Formula, Space group, Case, Functional, Result
CoNiC2, Pm, -, DFT-r2SCAN, reflectivity at 589 nm 57.12 %; index of refraction at 589 nm 2.714; imaginary part of the refractive index at 589 nm 3.394; index of refraction at 193 nm 2.219; imaginary part of the refractive index at 193 nm 1.593
InGa3PNSb2, Pmm2, on the lattice of InGa3PNAs2, DFT-r2SCAN, electronic DOS in a window of about ±0.2 eV centered on the Fermi energy 0.177 states/eV per atom
TiSnS2Se2, P-3m1, on the lattice of TiPtS2Se2, r2SCAN+D3(BJ), electronic DOS in a window of about ±0.4 eV centered on the Fermi energy 0.210 states/eV per atom
Al3RhCu2, P4/mmm, -, DFT-r2SCAN, ΔE_f -0.54 eV/atom